the reaction Ru(EtCp)(dmpd)* → Ru(EtCp)* + dmpd* on Ru(0001) precovered with 3.8 NH per nm² (1.59 nm² cell, dmpd: 2,4-dimethylpentadienyl) was studied in rev-vdW-DF2 (remark: this method missed its lab check on clean surfaces' barriers; the barrier may be too high, as the path starts above the reactants' lowest state; the path may rise further; only an estimate, as no saddle converged), where its transition-state energy relative to the adsorbed reactant equals 1.54 eV and its transition-state energy referenced to the vapor-phase reactant equals 0.63 eV.
Within DD-r2SCAN, Nb on Hf's site next to Sn on Hf's site in monoclinic HfO2 (P21/c) (in its lowest form at each charge) (remark: the supercell may bias an open shell's anisotropy; not checked against measurements) is found to have a strain derivative of the defect formation energy, dE_f/dε, for biaxial tension in the (001) plane, q = -2, EF at the VBM of -272 meV/% and a strain derivative of the defect formation energy under uniaxial tension along [100], charge state -2, Fermi level at the VBM of -183 meV/%.